Computed values

## orthorhombic NbCo$_{5}$ (Cmmm)
r2SCAN meta-GGA results
cell parameter a: 3.564 Å
unit-cell edge length b: 11.02 Å
lattice parameter c: 3.577 Å
density: 9.165 g/cm³
mean nearest-neighbor separation: 2.459 Å
shortest interatomic distance: 2.422 Å

## trigonal Hf$_{3}$ZrBi$_{2}$As$_{2}$ (P3m1), Si$_{\mathrm{As}}$ (next to 6 Hf), 1-in-8 replacement
r2SCAN meta-GGA results
cell parameter a: 3.939 Å
lattice parameter c: 13.43 Å
⟨d⟩ from the doped site to its 6 NNs: 2.604 Å
relative change in volume per atom: -0.096 %

## orthorhombic Zn$_{2}$SSe (Pmc2$_{1}$), Al$_{\mathrm{Zn}}$ (site 3 of 4), 1-in-16 replacement
r2SCAN meta-GGA results
cell parameter a: 3.929 Å
unit-cell edge length b: 6.805 Å
lattice parameter c: 12.80 Å
⟨d⟩ from the doped site to its 4 NNs: 2.384 Å
relative change in volume per atom: 1.248 %

## La3RhAg2In3 (P31m), Sn substituting for In, 1 in 9
r2SCAN meta-GGA results
cell parameter a: 7.664 Å
lattice parameter c: 4.456 Å
⟨d⟩ from the doped site to its 12 NNs: 3.238 Å
relative change in volume per atom: -0.067 %

## CsCl-type RhAl, bismuth incorporated on the aluminum sublattice, substitution level 1/16
r2SCAN meta-GGA results
cell parameter a: 3.009 Å
⟨d⟩ from the doped site to its 8 NNs: 2.673 Å
relative change in volume per atom: 3.148 %

## hexagonal FrLuO$_{2}$ (P6$_{3}$/mmc)
r2SCAN meta-GGA results
cell parameter a: 3.517 Å
lattice parameter c: 13.84 Å

## Fe2Al (I4/mmm)
r2SCAN meta-GGA results
cell parameter a: 3.022 Å
lattice parameter c: 8.151 Å
density: 6.186 g/cm³
mean nearest-neighbor separation: 2.499 Å
shortest interatomic distance: 2.465 Å

## tetragonal Zr$_{2}$WGe$_{2}$ (P4/mbm), Ta$_{\mathrm{Zr}}$, 1-in-12 replacement
r2SCAN meta-GGA results
cell parameter a: 6.802 Å
lattice parameter c: 3.805 Å
⟨d⟩ from the doped site to its 6 NNs: 2.748 Å
relative change in volume per atom: -0.926 %